Q: What does DFT-r2SCAN give for the neutral O vacancy in K24Ir8O33 (Fmm2) (under oxygen-rich conditions)?
A: The E_form is 0.46 eV.

Q: What does DFT-HSE06 give for ordered Mg0.4Cd0.2Zn0.4S (C2)?
A: The calculated energy band gap is 3.48 eV.

Task: estimate the DFT-r2SCAN result for a (1 0 0) slab of nickel diarsenide (NiAs2) (Pbca) (without spin polarization).
Answer: surface formation energy 1.06 J/m2

Q: What does r2SCAN+rVV10 give for ThTaMoO6 (P2_1/c)?
A: The density is 8.84 g/cm3, the energy above the convex hull of competing phases is 53 meV per atom and the cohesive energy E_c is 7.33 eV atom⁻¹.

Q: What does r2SCAN+D4 give for the (110) surface of BiICl4 (C2/c)?
A: The surface formation energy is 0.10 J/m2.

Q: What does r2SCAN+U give for Mn2InSbO6 (R3)?
A: The calculated minimum direct energy gap is 1.17 eV.

Q: What does revTPSS give for Nb6BiTe (Pm-3)?
A: The density is 10.10 g/cm3 and the total DOS at the Fermi energy is 0.45 per eV per atom.

Q: What does DFT-r2SCAN give for Sc17HfZr7Al15C32 (Cm)?
A: The shear modulus of elasticity is 122 GPa and the E-modulus is 296 GPa.

Task: estimate the r2SCAN+U result for Sr2MnO3 (Pnma).
Answer: calculated energy band gap 2.62 eV

Task: estimate the DFT-r2SCAN result for LuPt3Be2 (P6/mmm).
Answer: magnetic moment per atom 0.00 μ_B/atom

Task: estimate the band alignment in G0W0 (on r2SCAN's bands) result for a CsYTe2(10-14) slab (R-3m).
Answer: G₀W₀ ionisation potential (IP) 5.36 eV and EA (G0W0, most stable surface) 2.76 eV

Task: estimate the r2SCAN+rVV10 result for TlAl3(BO3)4 (R32).
Answer: m*_DOS,e 0.53 mₑ, hole DOS mass 24.19 mₑ, electron effective mass in the lightest direction 0.51 mₑ, effective electron mass m_n* in the direction of largest mass 0.63 mₑ, energy separation between the CBM and the opposite-spin conduction band edge 0.00 eV and minimum VB1–VB2 splitting over states near the VBM 0.15 eV

Task: estimate the DFT-r2SCAN result for EuY7Si7O24(PO4) (P1) (remark: the magnetic order is undecided).
Answer: magnetic moment per atom 0.16 μ_B/atom

Task: estimate the DFT-r2SCAN result for Pd3Cu3Zn2Al4 (P-3m1).
Answer: V/N 13.5 Å³ per atom

Q: What does r2SCAN+rVV10 give for MgAl2Sb2Te (Imm2)?
A: The magnetic moment per atom is 0.00 μ_B/atom.

Q: What does DFT-r2SCAN give for MnNi8Zn3N3 (Pmmm)?
A: The enthalpy of formation is -0.20 eV atom⁻¹.